DFT results

compound & space group & system & theory & remark & result \\
\hline
Mg4ZnIn5 & P-1 & (100) surface, 10.1 Å film & PBEsol+D3(BJ) & doubtful: it includes the strain energy of another functional's geometry & surface energy γ 1.00 J/m² \\
Sr-Hg compound SrHg3 & P63/mmc & Ba-on-Sr substitution, 16.7% Ba substitution & r²SCAN & - & density of states within about 0.4 eV of the Fermi energy 0.536 states/eV per atom \\
Ca4TiN4 & P-1 & Ta substituting for Ti, 1 in 4 & r2SCAN+rVV10 & doubtful & net magnetic moment of the simulation cell (spin only) 0.333 μB; maximum site-projected spin moment 0.018 μB \\
V-Cr compound V3Cr4 & R-3 & - & HISS & - & density of states within about 0.4 eV of the Fermi energy 0.618 states/eV per atom \\
LiYMo3O8 & P3m1 & neutral Mo vacancy, 26-atom cell & HISS & - & computed maximum bandgap in the neighbourhood of the Fermi energy 2.166 eV; computed occupied-unoccupied gap 2.166 eV \\
Ca-Ni-In compound Ca3Ni8In & R3m & - & HSE06 & - & density of states within about 0.4 eV of the Fermi energy 0.491 states/eV per atom \\
D019 MoCo3 & - & W-on-Co substitution, 1 of 18 replaced & r²SCAN & - & a-axis length 5.099 Å; unit-cell parameter c 4.137 Å; doped-site bond distance d_avg, averaged over the 12 nearest neighbours 2.588 Å; lattice volume change on a per-atom basis 2.603 % \\
tin tantalum oxide SnTaO3 & C2 & (100) face, 7.7 Å thick film & HSE12 & doubtful: it includes the strain energy of another functional's geometry & surface energy γ 0.74 J/m² \\
Mo2SSe2Te & Cm & - & mTASK & - & CBM effective mass 0.65 mₑ \\
Hf3Al2 & P42/mnm & (100) surface, 3.7 Å film & HSE06 & - & density of states within about 0.2 eV of the Fermi energy 0.755 states/eV per atom \\
platinum zinc germanide Pt2ZnGe2 & P-3m1 & (0001) face, 10.3 Å thick film & HISS & - & density of states within about 0.2 eV of the Fermi energy 0.173 states/eV per atom \\
cadmium mercury zinc selenide CdHgZn2Se4 & P-42m & neutral interstitial Cd, 32-atom supercell, referenced to the pure elements & PBEsol & - & ΔEf 1.41 eV \\
magnesium niobium oxide Mg2Nb2O7 & C2/m & (010) face, 8.7 Å thick film & SevenNet-0 (machine-learned potential) & - & surface energy γ 0.65 J/m² \\
Sc-Zn-Sn compound ScZnSn & Pnma & neutral Sn vacancy defect, 24-atom host supercell & HSEsol & - & density of states within about 0.4 eV of the Fermi energy 0.414 states/eV per atom \\
TaSiP & P4/nmm & (100) face, 6.8 Å thick film & mBEEF & doubtful: it includes the strain energy of another functional's geometry & surface energy γ 2.04 J/m² \\
CdHgSSe & Pmn21 & - & r²SCAN & - & computed VBM–CBM gap 0.38 eV \\